First-principles data

Crystal  Space group  Case  Method  Result
Gd2MoO2  I4/mmm  +1% uniaxial strain along [001]  GGA-PBEsol  cell volume per atom 19 Å³/atom
WNi3  P2_1/m  -  OFR2  average DOS within approximately ±0.4 eV of the Fermi level 0.690 states/eV per atom